DFT results

1. wurtzite CdO (P6_3mc, #186), +3% biaxial strain in the (10-10) plane: HISS calculated band gap 1.82 eV [lab value: unstrained CdO (Fm-3m): optical gap 2.3 eV (direct)]
2. MgCd2Zn5Se8 (P3m1, #156): PET-OMat-S+D3(BJ) (machine-learned potential) elastic constant C44 17.08 GPa, Poisson's ratio (Hill average) 0.339, longitudinal speed of sound in a polycrystal 4.046 km/s, transverse speed of sound in a polycrystal 1.999 km/s, elastic Debye temperature 229.9 K